{"compound": "Mo2S3 on CdZnTe2(001)", "method": "DFT (r2SCAN)", "interface energy E_int [J/m2]": 0.32}